Calculated properties

hybrid DFT (HSE06) gives the Cu4Pd7Ti (10-10) surface in P-3m1 (3.7 Å thin film) a density of states within about 0.2 eV of the Fermi level of 0.522 states/eV per atom.